DFT results

Compound & Case & Functional & Remark & Overall energy barrier (largest increase from any state to a subsequent one, including desorption) [eV] \\
\hline
(10$\bar{1}$0) α-quartz SiO$_{2}$ bearing 7.6 vicinal OH groups per nm² & etch step (*O)SiF3 + HF(g) → *OH + SiF4(g) (HF breaking the last Si-O back bond, with a neighbouring group of the surface as the proton's relay; once the site has reacted with 2 HF), supercell cross-section 1.31 nm² & rev-vdW-DF2//r2SCAN+rVV10 & r2SCAN+rVV10 missed its lab check on barriers; a better way to the gas may need less; a higher saddle may lie on the way; other bonds change too; the saddle covers only a later part of the step & 0.68 \\